First-principles data

Compound, Space group, Method, Result
C5H4Br2CuN, P21/c, r2SCAN+rVV10, C 2p PDOS per atom integrated over occupied states 2.4; C 2p-band center vs. VBM (occupied states) -6.24 eV; Br 4p PDOS per atom integrated over occupied states 5.2; Br 4p-band center vs. VBM (occupied states) -3.84 eV
Rh2 Zn13, #2, r2SCAN, Rh 4d PDOS per atom integrated over occupied states 8.9; mean energy of the filled rhodium 4d states measured from the Fermi level -2.54 eV; Zn 3d PDOS per atom integrated over occupied states 10; mean energy of the filled zinc 3d states measured from the Fermi level -7.79 eV
Sb1 Y2, #139, r2SCAN+rVV10, Y 4d PDOS per atom integrated over occupied states 2.2; mean energy of the filled yttrium 4d states measured from the Fermi level -1.77 eV; Sb 5s PDOS per atom integrated over occupied states 1.5; mean energy of the filled antimony 5s states measured from the Fermi level -9.93 eV; Sb 5p PDOS per atom integrated over occupied states 3.8; mean energy of the filled antimony 5p states measured from the Fermi level -3.20 eV
MgCr3O(PO4)3, P21/m, r2SCAN+U, Cr 3d PDOS per atom integrated over occupied states 4.0; Cr 3d-band center vs. VBM (occupied states) -2.96 eV; P 3p PDOS per atom integrated over occupied states 1.0; P 3p-band center vs. VBM (occupied states) -6.92 eV; O 2p PDOS per atom integrated over occupied states 5.1; O 2p-band center vs. VBM (occupied states) -4.64 eV
Al2 Ni1 Y2, #71, r2SCAN, Y 4d PDOS per atom integrated over occupied states 2.0; mean energy of the filled yttrium 4d states measured from the Fermi level -1.65 eV; Ni 3d PDOS per atom integrated over occupied states 8.8; mean energy of the filled nickel 3d states measured from the Fermi level -1.86 eV; Al 3p PDOS per atom integrated over occupied states 2.5; mean energy of the filled aluminum 3p states measured from the Fermi level -2.35 eV
C₅H₉NO₃S, #2, r2SCAN+rVV10, N 2p PDOS per atom integrated over occupied states 3.2; N 2p-band center vs. VBM (occupied states) -4.72 eV; S 3p PDOS per atom integrated over occupied states 3.9; S 3p-band center vs. VBM (occupied states) -2.67 eV
Au2 La1 Pd3, #191, r2SCAN, Au 5d PDOS per atom integrated over occupied states 9.6; mean energy of the filled gold 5d states measured from the Fermi level -4.73 eV
Y12SnSi4S28, P1, r2SCAN, Y 4d PDOS per atom integrated over occupied states 1.7; Sn 5s PDOS per atom integrated over occupied states 1.1; Sn 5s-band center vs. VBM (occupied states) -8.54 eV; Sn 5p PDOS per atom integrated over occupied states 2.0; Si 3p PDOS per atom integrated over occupied states 2.2; S 3p PDOS per atom integrated over occupied states 4.7